Relaxed structures from a DFT study of the etch step (*Ge)(*GeH)GeI2 + I(g) → (*Ge)GeI3 + *GeH• (I• breaking the Ge-Ge chain bond; once the site has reacted with 1 HI) on Ge(110), with one H on each top Ge atom

They can include metastable forms and reference structures, such as a clean host or a free molecule. Learned potentials proposed many of the starting structures, and made any amorphous part.

A slab (Ge60H24I3, net moment 1 μB), relaxed in r2SCAN+rVV10 with the first 24 atoms held:
87
Lattice="11.9997 0 0 0 11.3135 0 0 0 25" pbc="T T F"
H 2 0.518 6
H 6 0.518 6
H 10 0.518 6
H 0 3.724 6
H 4 3.724 6
H 8 3.724 6
H 2 6.175 6
H 6 6.175 6
H 10 6.175 6
H 0 9.381 6
H 4 9.381 6
H 8 9.381 6
Ge 2 1.414 7.253
Ge 6 1.414 7.253
Ge 10 1.414 7.253
Ge 0 2.828 7.253
Ge 4 2.828 7.253
Ge 8 2.828 7.253
Ge 2 7.071 7.253
Ge 6 7.071 7.253
Ge 10 7.071 7.253
Ge 0 8.485 7.253
Ge 4 8.485 7.253
Ge 8 8.485 7.253
Ge 4.001 4.231 9.246
Ge 0.018 4.258 9.238
Ge 8.004 4.277 9.193
Ge 5.982 5.663 9.238
Ge 10.01 5.66 9.23
Ge 7.99 9.892 9.228
Ge 11.993 9.88 9.241
Ge 1.993 11.307 9.243
Ge 5.989 11.301 9.226
Ge 9.998 11.298 9.216
Ge 2.031 5.679 9.254
Ge 3.994 9.891 9.253
Ge 7.999 2.85 11.142
Ge 1.997 1.413 11.234
Ge 6.026 1.421 11.195
Ge 9.996 1.416 11.183
Ge 4.003 2.816 11.248
Ge 11.996 2.829 11.221
Ge 11.991 8.433 11.218
Ge 7.973 8.455 11.203
Ge 9.961 7.023 11.255
Ge 2.031 7.096 11.267
Ge 5.97 7.055 11.254
Ge 4.042 8.585 11.333
Ge 10.071 11.221 13.11
Ge 7.881 4.115 13.219
Ge 11.93 4.231 13.223
Ge 1.956 5.655 13.247
Ge 0.068 9.845 13.186
Ge 8.038 9.878 13.167
Ge 2.007 0.03 13.25
Ge 6.256 0.244 13.326
Ge 3.935 4.212 13.263
Ge 5.944 5.622 13.252
Ge 9.904 5.584 13.263
Ge 4.133 10.097 13.363
Ge 7.505 2.122 14.687
Ge 9.788 1.323 15.035
Ge 1.748 1.43 15.229
Ge 11.737 2.787 15.192
Ge 2.014 7.126 15.198
Ge 6.001 7.091 15.199
Ge 9.98 7.064 15.21
Ge 4.028 8.519 15.233
Ge 8.002 8.474 15.158
Ge 11.984 8.46 15.183
Ge 3.63 2.951 15.334
H 4.839 2.103 15.722
H 6.892 2.519 16.032
H 9.816 0.283 16.323
H 11.686 3.673 16.447
H 3.408 3.981 16.448
H 7.97 9.409 16.382
H 11.96 9.402 16.403
H 1.792 0.517 16.465
H 6.019 6.213 16.464
H 9.976 6.184 16.47
H 2.04 6.26 16.471
H 4.026 9.313 16.552
Ge 9.662 10.935 18.105
I 7.289 0.44 18.649
I 9.988 8.563 19.1
I 11.365 1.223 19.159
